Calculated properties

| crystal | space group | case | functional | result |
|---|---|---|---|---|
| AgAlSiSe₄ | I4̄ | +2% uniaxial strain along [001], other dimensions held | r²SCAN | lowest optical phonon frequency at Γ (imaginary shown as negative) 50.56 cm-1; mean high-frequency relative permittivity 6.152; polarization-averaged long-wavelength refractive index 2.480; birefringence n∥ − n⊥ relative to the optic axis -0.031 |
| Mo₃Ni | Pm3̄n | on the lattice of Ta3Ni | PBEsol | lowest optical phonon frequency at Γ (imaginary shown as negative) 89.32 cm-1 |